Simulation summary

r2SCAN + spin-orbit coupling gives mobile holes (h⁺) in ZrV2O7 (#205) (remark: The holes are so heavy that they may hop rather than move in bands, which the calculation assumes) a Seebeck coefficient at 300 K (doping 1e+18 per cm³) of 779 μV/K, a Seebeck coefficient at 300 K (doping 1e+19 per cm³) of 581 μV/K, a Seebeck coefficient at 300 K (doping 1e+20 per cm³) of 382 μV/K and a Seebeck coefficient at 300 K (doping 1e+21 per cm³) of 181 μV/K.
DFT-r2SCAN gives Ca2RuSbO6 (P21/c) a rms displacement along one axis at 0 K (Ca) of 0.047 Å, a rms displacement along one axis at 0 K (Ru) of 0.030 Å, a rms displacement along one axis at 0 K (Sb) of 0.028 Å and a rms displacement along one axis at 0 K (O) of 0.056 Å.
HSE06 + spin-orbit coupling gives electron transport in YScO3 (#194) a highest power factor over relaxation time (300 K) of 20 ×10¹⁰ W/(m K² s), a highest power factor over relaxation time (600 K) of 38 ×10¹⁰ W/(m K² s) and a highest power factor over relaxation time (900 K) of 57 ×10¹⁰ W/(m K² s).
r2SCAN+U predicts that Ca2MnSbO6 (P-1) (at 300 K) has a cubic forces at classical thermal displacements percent of harmonic of 15, a four phonon percent of heat carrying phonons scattering of 11 and a tunnelling percent of conductivity of 11.